Formula; Case; Functional; Remark; Result
low-density amorphous InGaZnO4 (5.24 g/cm³); O atom (bonded to 3 In and 1 Ga at 1.89 to 2.26 Å), undefected host, quenched structure no. 6; r²SCAN with semicore states; "such values missed their lab check; a learned potential made the glass"; ¹⁷O NMR quadrupolar coupling parameter C_Q -2.40 MHz
amorphous In-Ga-Zn oxide (In:Ga:Zn = 2:2:1); O atom (bonded to 1 In and 2 Ga at 1.83 to 2.32 Å), defect-free, quenched sample 1; r²SCAN with semicore states; "such values missed their lab check; a learned potential made the glass"; ¹⁷O NMR quadrupolar coupling parameter C_Q 5.01 MHz
In2O3 with an amorphous structure; "O atom (bonded to 3 In; 2.65 Å from the defect) at an O vacancy holding one H (charge -1; as H on metal; the missing O was bonded to 3 In; nearest metals In at 1.8 Å, In at 1.9 Å, In at 2.2 Å, In at 3.5 Å and In at 3.5 Å)"; r²SCAN; "such values missed their lab check; a learned potential made the glass; it may ionize in a larger cell; metals trap two of the electrons, and in HSE06 such forms are almost never as stable as charge +1"; "¹⁷O NMR quadrupolar coupling parameter C_Q 3.80 MHz; asymmetry parameter η of the electric field gradient tensor 0.30"
amorphous InGaZnO_x (In/Ga/Zn molar ratio 3/1/1); O atom (bonded to 2 In and 2 Zn at 1.93 to 2.19 Å), undefected host, quenched structure no. 3; LAK on r²SCAN geometries; "such values missed their lab check; a learned potential made the glass"; ¹⁷O NMR quadrupolar coupling parameter C_Q -2.20 MHz
amorphous InGaZnO_x (In/Ga/Zn molar ratio 4/1/1); "O atom (bonded to 4 In; 3.23 Å from the defect) at interstitial H (charge -1; as a hydroxyl; nearest metals In at 2.4 Å, Zn at 2.5 Å, In at 2.5 Å, In at 2.8 Å and In at 2.9 Å)"; r²SCAN; "such values missed their lab check; a learned potential made the glass; metals trap two of the electrons, and in HSE06 such forms are almost never as stable as charge +1; includes a lasting rearrangement of the glass"; "¹⁷O NMR quadrupolar coupling parameter C_Q 1.11 MHz; asymmetry parameter η of the electric field gradient tensor 0.85"
amorphous In-Ga-Zn oxide (In:Ga:Zn = 4:2:3); "O atom (bonded to 2 In and 2 Zn; 3.08 Å from the defect) at an O vacancy (charge +2; the missing O was bonded to 1 In, 1 Ga and 1 Zn; nearest metals Zn at 2.1 Å, Ga at 2.4 Å, In at 2.5 Å, In at 3.0 Å and Zn at 3.0 Å)"; r²SCAN; "such values missed their lab check; a learned potential made the glass; the sign means little, as η is near 1"; "¹⁷O NMR quadrupolar coupling parameter C_Q -2.92 MHz; asymmetry parameter η of the electric field gradient tensor 0.97"
amorphous In-Ga-Zn oxide (In:Ga:Zn = 3:2:1); "O atom (bonded to 1 In, 1 Ga and 1 Zn; 2.90 Å from the defect) at an O vacancy holding one H (charge +1; as H on metal; the missing O was bonded to 2 In and 2 Ga; nearest metals Ga at 2.1 Å, In at 2.2 Å, In at 2.2 Å, Ga at 2.4 Å and In at 3.5 Å)"; r²SCAN; "such values missed their lab check; a learned potential made the glass"; "¹⁷O NMR quadrupolar coupling parameter C_Q 4.62 MHz; asymmetry parameter η of the electric field gradient tensor 0.66"
indium gallium oxide (amorphous, 1 In per 1 Ga); "O atom (bonded to 1 In and 2 Ga; 3.87 Å from the defect) at an O vacancy holding one H (charge +1; as H on metal; the missing O was bonded to 3 In; nearest metals In at 2.0 Å, In at 2.1 Å, In at 2.5 Å, Ga at 3.2 Å and In at 3.5 Å)"; HSE06 on r²SCAN geometries; "such values missed their lab check; a learned potential made the glass"; ¹⁷O NMR quadrupolar coupling parameter C_Q 4.39 MHz
indium gallium oxide (amorphous, 3 In per 1 Ga); O atom (bonded to 2 In and 1 Ga at 1.82 to 2.22 Å), undefected host, quenched structure no. 4; r²SCAN; "such values missed their lab check; a learned potential made the glass"; "¹⁷O NMR quadrupolar coupling parameter C_Q 3.72 MHz; asymmetry parameter η of the electric field gradient tensor 0.56"
amorphous InGaZnO_x (In/Ga/Zn molar ratio 3/1/2); "O atom (bonded to 3 In and 1 Ga; 3.62 Å from the defect) at an O vacancy holding one H (charge +1; as H on metal; the missing O was bonded to 3 In; nearest metals In at 2.0 Å, In at 2.3 Å, In at 2.5 Å, Zn at 3.6 Å and In at 3.7 Å)"; r²SCAN; "such values missed their lab check; a learned potential made the glass"; "¹⁷O NMR quadrupolar coupling parameter C_Q 2.98 MHz; asymmetry parameter η of the electric field gradient tensor 0.49"
indium gallium oxide (amorphous, 2 In per 1 Ga); "O atom (bonded to 2 In and 1 Ga; to 3 In and 1 Ga without the defect; 2.78 Å from the defect) at an O vacancy holding one H (charge -1; as H on metal; the missing O was bonded to 3 In and 1 Ga; nearest metals In at 1.7 Å, Ga at 2.2 Å, In at 2.2 Å, Ga at 2.5 Å and Ga at 3.5 Å)"; LAK on r²SCAN geometries; "such values missed their lab check; a learned potential made the glass; metals trap two of the electrons, and in HSE06 such forms are almost never as stable as charge +1"; ¹⁷O NMR quadrupolar coupling parameter C_Q 4.12 MHz
amorphous InGaZnO_x (In/Ga/Zn molar ratio 1/1/2); O atom (bonded to 1 Ga and 3 Zn at 1.92 to 2.02 Å), undefected host, quenched structure no. 3; r²SCAN; "such values missed their lab check; a learned potential made the glass"; "¹⁷O NMR quadrupolar coupling parameter C_Q 0.98 MHz; asymmetry parameter η of the electric field gradient tensor 0.88"